First-principles data

Compound, Space group, System, Method, Remark, Result
monoclinic Zr6C3O2(110) slab, "C2/m, no. 12", 4.7 Å thick, MACE-MPA-0 (machine-learned potential), -, surface energy γ 2.07 J/m²
trirutile-type MgBi2O6, -, "cobalt substitutional on magnesium (Co_Mg), sublattice concentration 1/4", r2SCAN-L, doubtful, net spin magnetic moment per cell 0.209 Bohr magnetons; maximum site-projected spin moment 0.270 Bohr magnetons
orthorhombic magnesium zinc oxide (MgZn3O4), "Cmmm, no. 65", "neutral zinc on the magnesium site (Zn_Mg), vs. pure elements, 32 atoms/cell", SevenNet-l3i5 (machine-learned potential), -, defect formation enthalpy ΔHf 2.82 eV
monoclinic Mg3Zn2SSe4, "C2, no. 5", -, PBEsol+D3(BJ), -, harmonic average of the effective mass of holes over crystal directions 0.412 m_e